{"compound": "cubic In2O3", "system": "diffusion of interstitial vanadium, path: the lowest for long-range travel, charge +3", "method": "DFT-r2SCAN", "remark": "the supercell may bias an open shell's anisotropy; a doubtful electronic state; not checked against measurements", "migration barrier at a hydrostatic volume change of +1.5% [eV]": 1.588}